Simulation summary

[rSCAN] TaPd7 in I4/mmm, +3% biaxial strain in the (110) plane: density of states within about 0.2 eV of the Fermi level = 0.434 states/eV per atom
[PBEsol] LaCuGe in P-6m2, #187, biaxially strained by +1.5% in the (0001) plane, cell otherwise fixed: density of states within about 0.2 eV of the Fermi level = 0.644 states/eV per atom, mean Fermi velocity = 2.738 10⁵ m/s, energy relative to the unstrained cell = 6.184 meV/atom, mean in-plane stress, positive in tension = 3.201 GPa
[PBEsol] BiBr2I in P63/mmc (remark: doubtful): density of states within about 0.2 eV of the Fermi level = 0.616 states/eV per atom
[WC] WMo in Cmm2, #35, biaxially strained by +3% in the (001) plane, cell otherwise fixed: density of states within about 0.2 eV of the Fermi level = 0.590 states/eV per atom, energy relative to the unstrained cell = 57.17 meV/atom, mean in-plane stress, positive in tension = 18.03 GPa
[r2SCAN] Ti5Al2C3 in R-3m, -1% uniaxial strain along [11-20]: density of states within about 0.2 eV of the Fermi level = 0.316 states/eV per atom, energy relative to the unstrained cell = 1.364 meV/atom, uniaxial stress, positive in tension = -3.346 GPa
[PBEsol] Zr4Cu in C2/m, #12, at the lattice parameters of Zr4Ag: density of states within about 0.2 eV of the Fermi level = 1.151 states/eV per atom
[PBEsol] Nb3Pb2 in P4/mbm, #127: density of states within about 0.2 eV of the Fermi level = 0.765 states/eV per atom
[r2SCAN] Mg5Cd3 in Cmmm, #65: density of states within about 0.2 eV of the Fermi level = 0.336 states/eV per atom
[LAK] ScSe3 in Cmcm: density of states within about 0.2 eV of the Fermi level = 0.147 states/eV per atom
[r2SCAN] La2PtAs2 in P63/mmc, #194, biaxially strained by +3% in the (0001) plane: density of states within about 0.2 eV of the Fermi level = 0.053 states/eV per atom, energy relative to the unstrained cell = 26.10 meV/atom, mean in-plane stress, positive in tension = 5.334 GPa
[LDA] AgCu3 in Pmmn, #59: density of states within about 0.2 eV of the Fermi level = 0.299 states/eV per atom
[HSE06] FeIr3 in I4/mmm: density of states within about 0.2 eV of the Fermi level = 0.441 states/eV per atom, spin polarisation near the Fermi level = 0.66 %, largest spin moment on one atom = 3.578 μB
[r2SCAN-L] CsCl-type MnV: density of states within about 0.2 eV of the Fermi level = 0.308 states/eV per atom, mean Fermi velocity = 5.264 10⁵ m/s
[mTASK] WRh2Al in P4/mmm, #123: density of states within about 0.2 eV of the Fermi level = 0.243 states/eV per atom, mean Fermi velocity = 7.430 10⁵ m/s
[PBEsol] CrZr2NbN4 in C2/m, #12: density of states within about 0.2 eV of the Fermi level = 0.479 states/eV per atom, spin polarisation near the Fermi level = 21.65 %, largest spin moment on one atom = 2.144 μB
[r2SCAN] Hf5TaVC3 in P3m1, #156: density of states within about 0.2 eV of the Fermi level = 0.390 states/eV per atom, spin polarisation near the Fermi level = 16.63 %, largest spin moment on one atom = 2.080 μB